DFT results

* HfSnO4 (space group P4/nmm): r²SCAN mass per unit volume 9.276 g/cm^3, avg. NN distance r_NN 2.188 Å, lattice constant a 3.576 Å, c-axis length 10.11 Å, avg. NN distance at the Sn site (8 neighbors) 2.194 Å